First-principles data

Sb7Y8 in #225 | r²SCAN | magnetic moment per atom 0.0 Bohr magnetons per atom
Dy6Ga7Ni16 in #225 | r²SCAN (remark: 4f moments left out) | magnetic moment per atom 0.1 Bohr magnetons per atom
LiS2Tm in #123 | r²SCAN (remark: 4f moments left out) | magnetic moment per atom 0.0 Bohr magnetons per atom
TlCuHfS3 in Cmcm | r2SCAN+rVV10 | magnetic moment per atom 0.0 Bohr magnetons per atom
Ba2CuO2Br in R-3m | r2SCAN+rVV10 | magnetic moment per atom 0.0 Bohr magnetons per atom
Ga2Ni4O17Sr6 in #174 | r2SCAN+U | magnetic moment per atom 0.0 Bohr magnetons per atom
ZrSi2 in Cmcm | r2SCAN+rVV10 | magnetic moment per atom 0.0 Bohr magnetons per atom
F6PbSn in #148 | r²SCAN | magnetic moment per atom 0.0 Bohr magnetons per atom
AlSiZr2 in #38 | r²SCAN | magnetic moment per atom 0.0 Bohr magnetons per atom
Cu5KS3 in #51 | r²SCAN | magnetic moment per atom 0.0 Bohr magnetons per atom
O6RbTaW in #74 | r²SCAN | magnetic moment per atom 0.0 Bohr magnetons per atom
cubic antiperovskite CMgNi3 | r²SCAN (remark: the magnetic order is undecided) | magnetic moment per atom 0.1 Bohr magnetons per atom
LaNaPo2 in #227 | r2SCAN+rVV10 | magnetic moment per atom 0.0 Bohr magnetons per atom
CsInO6Zr2 in #162 | r2SCAN+rVV10 | magnetic moment per atom 0.0 Bohr magnetons per atom
RaRh2Si2 in I4/mmm | PBE | magnetic moment per atom 0.0 Bohr magnetons per atom
Heusler LiNi2Sn | r2SCAN+rVV10 | magnetic moment per atom 0.0 Bohr magnetons per atom